Calculated properties

Task: estimate the GGA-PBEsol result for the band of the O-H stretch of OH bonded to Si (one mode per cell) at the reacting site before the step O-MoOCl3* + NH3 → O-MoOCl2(NH2)* + HCl (earlier: MoOCl4 binds at O-H and loses Cl as HCl) on (101)-oriented alpha-cristobalite SiO2 with 4.9 Q3 Si-OH surface sites per nm² (A_cell = 1.6 nm²) (remark: such values missed their lab check in r2SCAN+rVV10).
Answer: harmonic normal-mode frequency 3702 cm⁻¹